With RPBE//r2SCAN+rVV10, we obtain for the reaction 1/2 Cl2(g) → Cl(surface) on Cl/Mo(100) with 5.1 Cl atoms nm⁻² adsorbed on the originally clean surface (cell area 0.79 nm²) (remark: r2SCAN+rVV10 missed its lab check; a rebuilt layer, which a real surface needn't reach; r2SCAN+rVV10's magnetism here may be an artefact) an avg. reaction energy, zero to current coverage of -2.84 eV and a ΔE$_r$ averaged over the coverage interval starting at 2.5 nm⁻² and ending at this coverage of -2.81 eV.